{"formula": "BaCaGeS4", "sg": "No. 11", "case": "(001) surface, top layer Ba, then S", "xc": "r2SCAN+rVV10", "surface energy σ [J/m2]": 0.6}